First-principles data

When ferroelectric orthorhombic (Pca2_1) ZrO2(001) sandwiched between RhAl(110) electrodes under short-circuit conditions (8 cation planes thick, CsCl-type RhAl strained to fit the film, abrupt single-domain model, polarization counted from cubic fluorite, polarized from bottom to top, with one O moved from the film's outermost layer into the electrode at the top interface, one per 80 Å², neutral cell, planes counted from the interface that the polarization points away from) is calculated with r2SCAN+rVV10 (remark: not checked against measurements; an electrode reconstructed; the defect may be spread over several sites), the density of states at the Fermi level in cation plane 1 is 0.047 per eV per cation, the density of states at the Fermi level in cation plane 2 is 0.0018 per eV per cation, the density of states at the Fermi level in cation plane 3 is 0.00014 per eV per cation, the density of states at the Fermi level in cation plane 4 is 1.3e-05 per eV per cation, the density of states at the Fermi level in cation plane 5 is 3.1e-05 per eV per cation and the density of states at the Fermi level in cation plane 6 is 0.00047 per eV per cation. We ran r2SCAN+rVV10 on a zero-bias MIM junction of FE ZrO2(001) (Pca2_1) with W(110) on both sides (8 cation planes thick, bcc W strained to fit the film, abrupt single-domain model, polarization counted from cubic fluorite, with 1/2 H added for each outermost cation at its top interface, polarized toward the top interface, planes counted from the interface that the polarization points away from) (remark: not checked against measurements) and found that its density of states at the Fermi level in cation plane 1 is 0.093 per eV per cation, its density of states at the Fermi level in cation plane 2 is 0.0055 per eV per cation, its density of states at the Fermi level in cation plane 3 is 0.00026 per eV per cation, its density of states at the Fermi level in cation plane 4 is 2.1e-05 per eV per cation, its density of states at the Fermi level in cation plane 5 is 4.5e-05 per eV per cation and its density of states at the Fermi level in cation plane 6 is 0.00047 per eV per cation. We ran r2SCAN+rVV10 on a shorted capacitor of polar (Pca21) HfO2 (001) between Co-ended CoSi2(001) electrodes (8 cation planes thick, fluorite-type CoSi2 strained to fit the film, abrupt single-domain model, polarization counted from cubic fluorite, polarized from bottom to top, with one O moved from the film's outermost layer into the electrode at the top interface, one per 52 Å², neutral cell, planes counted from the interface that the polarization points away from) (remark: not checked against measurements; the electrode is strained by up to 5.6%) and found that its density of states at the Fermi level in cation plane 1 is 0.055 per eV per cation, its density of states at the Fermi level in cation plane 2 is 0.0039 per eV per cation, its density of states at the Fermi level in cation plane 3 is 0.00033 per eV per cation, its density of states at the Fermi level in cation plane 4 is 2.7e-05 per eV per cation, its density of states at the Fermi level in cation plane 5 is 5.8e-05 per eV per cation and its density of states at the Fermi level in cation plane 6 is 0.00072 per eV per cation. We ran r2SCAN+rVV10 on a shorted capacitor of tetragonal (P4mm) PbZr0.5Ti0.5O3 (001) between VN(001) electrodes (17 cation planes thick, ending in (Zr,Ti)O2, ordered alloy, rock-salt VN strained to fit the film, abrupt single-domain model, planes counted from the interface that the polarization points away from) (remark: not checked against measurements) and found that its density of states at the Fermi level in cation plane 1 is 0.037 per eV per cation, its density of states at the Fermi level in cation plane 2 is 0.0019 per eV per cation, its density of states at the Fermi level in cation plane 3 is 0.00055 per eV per cation, its density of states at the Fermi level in cation plane 4 is 4.7e-05 per eV per cation, its density of states at the Fermi level in cation plane 5 is 1.7e-05 per eV per cation and its density of states at the Fermi level in cation plane 6 is 7.2e-06 per eV per cation.